DFT results

Compound  Symmetry  System  Functional  Remark  Surface energy [J/m2]
calcium zinc tin arsenide CaZn7Sn8As16  I-4, tetragonal  (100) facet  DFT-r2SCAN  may be polar  0.7
intermetallic Hf2Al (101)  I4/mcm, tetragonal  -  DFT-r2SCAN  -  2.0
Mn16O48Si15Ti (10-1)  P1, triclinic  -  r²SCAN+U  -  0.9
InAsSe  Pbam  (100) surface  r²SCAN+rVV10  -  0.2